orthorhombic Nb$_3$C (Pmmn, #59), (021) slab
functional: DFT (r2SCAN)
WF: 3.95 eV

tetragonal Ni$_2$LaSi$_2$ (I4/mmm, #139), (112) slab, ISPIN = 1
functional: DFT (r2SCAN)
WF: 3.83 eV

rhombohedral Zn$_3$RuCa$_2$ (R$\bar{3}$m, #166), (21$\bar{3}$1) slab
functional: DFT (r2SCAN)
WF: 3.05 eV

orthorhombic Cd$_2$HgCa (Cmcm, #63), (010) slab
functional: DFT (r2SCAN)
WF: 3.75 eV

tetragonal In$_2$CuSc (I4/mmm, #139), (116) slab
functional: r2SCAN+rVV10
WF: 4.17 eV

monoclinic Ta$_3$Zr$_2$Si$_4$ (P2$_1$/c, #14), (100) slab
functional: DFT (r2SCAN)
WF: 4.67 eV

tetragonal Al$_7$MgLa$_2$ (P$\bar{4}$m2, #115), (111) slab
functional: r2SCAN+rVV10
WF: 3.90 eV

NiAs-type ZrTe, (10$\bar{1}$2) slab
functional: r2SCAN+rVV10
WF: 3.69 eV

Ca2Pt4GaGe3 (P-4m2), (112) surface
functional: DFT (r2SCAN)
WF: 4.10 eV

tetragonal Sc$_{10}$C$_3$Sb$_4$ (I4/mmm, #139), (001) slab
functional: DFT (r2SCAN)
WF: 2.99 eV

tetragonal Pt$_8$Ti (I4/mmm, #139), (301) slab
functional: DFT (r2SCAN)
WF: 5.41 eV

Zr5Sn3 (P63/mcm), (10-10) surface
functional: DFT (r2SCAN)
WF: 4.31 eV